Calculated properties

According to HSE06@PBE, alpha-caesium lead triiodide in Pm$\bar{3}$m, cubic has a calculated direct band gap of 1.963 eV.

At the PBE0@PBE level, a freestanding sheet of BiSbS$_{3}$ shows a calculated direct band gap of 2.845 eV.